[HSE06 on r2SCAN geometries] a-InGaZnO4 (cooling rate 3 K/ps), O atom (of a hydroxyl; neighbours Zn at 1.88 Å (which has 4 O), In at 2.20 Å (6 O); H at 0.997 Å; 1.0 Å from the defect) at an O vacancy holding two H (charge +2; as one H on metal and a hydroxyl; the missing O was bonded to 1 In, 1 Ga and 2 Zn; nearest metals Ga at 1.9 Å, Zn at 2.1 Å, Zn at 2.5 Å, In at 2.6 Å and Ga at 3.5 Å) (remark: such values missed their lab check; a learned potential made the glass; includes a lasting rearrangement of the glass): quadrupole coupling C_Q of ¹⁷O = -4.24 MHz, field-gradient asymmetry η = 0.62
[r2SCAN+rVV10] fluorinated monoclinic HfO2(001), with 7.6 bridging F per nm², after replacing 5.7 O per nm² by 2 F each, surface unit cell of 1.05 nm² (remark: from a provisional projection; the starting surface has a lower form): mean ICOHP of the intact back bonds to F, O before the modification (surface Hf bonded to 2 F of the added atoms) = -4.05 eV, mean ICOHP of the intact back bonds to F, O after the modification (surface Hf bonded to 2 F of the added atoms) = -4.27 eV
[B3LYP-D4/C-PCM] first intermediate in the aqueous cleavage of the Si-N bond of Si(NH2)2-NH in the ring Si(NH2)2NH(SiH2NH)2 (a cluster model of silicon nitride) by HF with H3O⁺, 3 further explicit waters, etchant at 1 mol/L, its parts already together, associative path; at this point: adduct: Si-N distance (bond to the leaving group) = 1.738 Å, Si-F distance (new bond) = 1.644 Å, angle between the new bond and the bond to the leaving group = 122 degrees
[PBEsol ΔSCF on r2SCAN+rVV10 geometries] bare Ru(0001), surface Ru atom (bonded to 9 Ru, and to N and Zr of the adsorbate; 0.2 Å above the adsorbate-free surface's top heavy atom) beside intact adsorbed Zr(NMe2)4, coverage 0.99 per nm² (remark: its lab check passed, but had no case like this): core-level Ru 3d5/2 binding energy (from the Fermi level, calibrated to one measured line) = 279.79 eV, core-level Ru 3d5/2 binding-energy shift (relative to the substrate's own line) = -0.20 eV